Task: estimate the r²SCAN+rVV10 result for the reaction SiH4(g) + H* → SiH3* + H2(g) (exchange with a surface group; the molecule's H atom bonds to the surface group's H atom, and the rest of the molecule stays on the surface) at a surface N atom on H-covered GaN(000-1) surface (three-quarters of the surface atoms H-terminated, A = 1.05 nm² per cell).
Answer: H-H distance at the transition state (a bond that the reaction forms) 0.95 Å, Si-H distance at the transition state (a bond that the reaction breaks) 1.97 Å, N-H distance at the transition state (a bond that the reaction breaks) 1.39 Å and lower bound on the transition state's imaginary frequency 878 cm-1

Task: estimate the r²SCAN+rVV10 result for the reaction H* + H* → H2(g) (recombinative desorption) at the two atoms of one dimer (Ge-H and Ge-H) on hydrogen-passivated germanium (001) 2×1 surface at −1.5% strain parallel to the surface (2.48 nm² slab cell).
Answer: H-H distance at the transition state (a bond that the reaction forms) 0.96 Å, Ge-H distance at the transition state (a bond that the reaction breaks, shorter of two) 1.82 Å, Ge-H distance at the transition state (a bond that the reaction breaks, longer of two) 1.95 Å and lower bound on the transition state's imaginary frequency 960 cm-1

Q: What does r²SCAN+rVV10 give for the reaction H* + H* → H2(g) (recombinative desorption) at the two atoms of one dimer (Si-H and Si-H) on hydrogen-terminated Si(001)-2×1 surface with one arsenic atom on the nearest equivalent top-layer site that is not bonded to the reacting site (As not H-terminated, 2.36 nm² slab cell)?
A: The H-H distance at the transition state (a bond that the reaction forms) is 0.96 Å, the Si-H distance at the transition state (a bond that the reaction breaks, shorter of two) is 1.69 Å, the Si-H distance at the transition state (a bond that the reaction breaks, longer of two) is 2.13 Å and the lower bound on the transition state's imaginary frequency is 832 cm-1.

Task: estimate the r²SCAN+rVV10 result for the reaction H(g) + H* → H2(g) (abstraction by a radical) at a surface C atom at a step's edge on H-terminated 4H-SiC(0001) with bilayer steps (2.62 nm² slab cell).
Answer: H-H distance at the transition state (a bond that the reaction forms) 0.94 Å, C-H distance at the transition state (a bond that the reaction breaks) 1.35 Å and lower bound on the transition state's imaginary frequency 1145 cm-1

Task: estimate the r²SCAN+rVV10 result for the reaction SiH3* → SiH* + H2(g) (elimination from an adsorbed fragment; the group's H leaves with one of its own H atoms) at two bonded surface atoms (Si-SiH3 and Si-H) on otherwise hydrogen-terminated Si(110) surface (1.25 nm² slab cell) (remark: the saddle covers only part of the step).
Answer: H-H distance at the transition state (a bond that the reaction forms) 1.08 Å, Si-H distance at the transition state (a bond that the reaction breaks, shorter of two) 1.55 Å, Si-H distance at the transition state (a bond that the reaction breaks, longer of two) 1.65 Å and lower bound on the transition state's imaginary frequency 901 cm-1

Q: What does r²SCAN+rVV10 give for the reaction O-Hf(C5H5)(NMe2)2* + H → O-Hf(C5H5)(NMe2)(NMeCH2)* + H2 (hydrogen abstraction by a radical; following O-H* + HfCp(NMe2)3 → O-Hf(C5H5)(NMe2)2* + HNMe2; the grafted Hf is bonded to one O of the surface) on α-cristobalite SiO2(101) with single silanols (one OH per surface Si) at 4.9 per nm² (1.63 nm² slab cell)?
A: The H-H distance at the transition state (a bond that the reaction forms) is 1.18 Å, the C-H distance at the transition state (a bond that the reaction breaks) is 1.20 Å and the lower bound on the transition state's imaginary frequency is 535 cm-1.

Q: What does r²SCAN+rVV10 give for the reaction H* + H* → H2(g) (recombinative desorption) with one atom from each of two neighbouring top atoms that aren't dimerised (GeH-H and GeH-H) on H-covered Si(001)-2×1, with its top three layers of Ge (2.36 nm² slab cell)?
A: The H-H distance at the transition state (a bond that the reaction forms) is 0.76 Å, the Ge-H distance at the transition state (a bond that the reaction breaks, shorter of two) is 2.55 Å, the Ge-H distance at the transition state (a bond that the reaction breaks, longer of two) is 2.59 Å and the lower bound on the transition state's imaginary frequency is 372 cm-1.

Q: What does r²SCAN+rVV10 give for the reaction H(g) + CH3* → CH2* + H2(g) (abstraction by a radical) at a surface C atom on otherwise H-covered diamond(001)-2×1 (with an H-terminated C neighbour, 1.01 nm² supercell)?
A: The H-H distance at the transition state (a bond that the reaction forms) is 0.95 Å, the C-H distance at the transition state (a bond that the reaction breaks) is 1.33 Å and the lower bound on the transition state's imaginary frequency is 1177 cm-1.

Q: What does r²SCAN+rVV10 give for the reaction O-H* + MoCp2H2 → O-MoH(C5H5)2* + H2 (MoCp2H2 = bis(cyclopentadienyl)dihydridomolybdenum) on OH- and NH-terminated β-Si3N4(0001) (6.0 OH/nm², 6.0 NH/nm²) (lateral cell area: 1.50 nm²) (remark: the slab has a lower form)?
A: The H-H distance at the transition state (a bond that the reaction forms) is 0.78 Å, the Mo-O distance at the transition state (a bond that the reaction forms) is 2.83 Å, the O-H distance at the transition state (a bond that the reaction breaks) is 1.84 Å, the Mo-H distance at the transition state (a bond that the reaction breaks) is 2.29 Å, the lower bound on the transition state's imaginary frequency is 459 cm-1 and the zero-point correction to the transition-state energy (relative to the separated reactants) is -0.08 eV.

Task: estimate the r²SCAN+rVV10 result for the reaction H* + H* → H2(g) (recombinative desorption) at the two atoms of one dimer (Ge-H and Ge-H) on otherwise clean Si0.75Ge0.25(001)-2×1, strained to the lattice of Si (−1.0%) (2.36 nm² cell) (remark: one random arrangement of the alloy; other bonds change too; the surface rearranged as it relaxed).
Answer: H-H distance at the transition state (a bond that the reaction forms) 1.07 Å, Ge-H distance at the transition state (a bond that the reaction breaks, shorter of two) 1.70 Å, Ge-H distance at the transition state (a bond that the reaction breaks, longer of two) 1.99 Å and lower bound on the transition state's imaginary frequency 1157 cm-1